SiHMe3 adsorbed on bare Ta(110) (molecularly adsorbed at 0.81 per nm²) was studied in r²SCAN+rVV10 (remark: at best metastable, as a reacted form is lower in r2SCAN+rVV10), where its minimum H-Ta distance between adsorbate H and surface Ta equals 1.95 Å, its largest change in Si–H bond distance upon adsorption equals 0.050 Å and its largest change in Si–C bond distance upon adsorption equals -0.011 Å.